Compound  System  Theory  Normal kinetic energy of the Si atom at 49.03 fs [eV]  Normal kinetic energy of the Si atom at 60.52 fs [eV]  Normal kinetic energy of the Si atom at 75.92 fs [eV]  Normal kinetic energy of the Si atom at 93.03 fs [eV]  Normal kinetic energy of the Si atom at 115.03 fs [eV]
(111)-oriented Si slab with each top Si atom singly terminated by H  recoil ejection of Si from the surface, kick along the outward normal to the Si atom, which has 4 Si-Si bonds to the surface and lies 2.26 Å below the highest atom, 1.15 nm² cell at 0 K, one trajectory after a recoil of 13.28 eV  r2SCAN molecular dynamics  3.18  2.02  1.34  0.90  0.62